Sn3AsTe2 [C2/m] by PET-OMat-S (machine-learned potential) -> volume 30 Å³ per atom
CoAlSi [F-43m, No. 216], neutral V_Si, vs. pure elements, 24 atoms/cell by DFT-LDA (remark: doubtful: it includes the strain energy of another functional's geometry) -> formation energy 3.3 eV
Cu2SbTe3 [Cc] by mBEEF (remark: doubtful: it includes the strain energy of another functional's geometry) -> formation energy -0.1 eV per atom
ordered ZrSnS₂.₅Se₁.₅ [P3m1, No. 156] by optB86b-vdW -> calculated widest gap near the Fermi level 0.523 eV, calculated gap between filled and empty levels 0.523 eV
MgSc₃Fe₈ [R3m, No. 160], neutral V_Sc (next to 12 Fe and 4 Sc), supercell size: 36 atoms by r2SCAN meta-GGA -> density of states within about 0.4 eV of the Fermi level 0.831 states/eV per atom, spin polarisation near the Fermi level -58.16 %, net spin moment of the cell 50.63 μB, largest spin moment on one atom 2.700 μB
NbV3Te8 [R-3m] by rVV10 -> net magnetic moment 0.3 μB per atom
NbVMo₆ [P4/mmm, No. 123], Zr_Nb, 1 of 4 replaced by DFT-LDA -> density of states within about 0.4 eV of the Fermi level 0.588 states/eV per atom
wurtzite CdTe [P63mc], (10-10) surface, 4.0 Å film by DFT-LDA -> ionization potential 5.6 eV [observed: CdTe (F-43m): ionisation energy = 5.78 eV]
In₅N₂PAs₂ [Imm2, No. 44], neutral V_N, supercell size: 30 atoms by vdW-DF2 -> density of states within about 0.4 eV of the Fermi level 0.167 states/eV per atom
ScHCl [R-3m], neutral Cl interstitial, 24-atom cell by optB88-vdW -> density of states within about 0.4 eV of the Fermi level 0.340 states/eV per atom
ordered AlAs₀.₄Sb₀.₆ [R3m, No. 160] by r2SCAN meta-GGA -> hole mass (harmonic mean over directions) 0.256 m_e
uranium diarsenide [P4/nmm, No. 129], (100) surface plane, 7.8 Å thick layer by DFT (PBEsol) -> net magnetic moment 0.3 μB per atom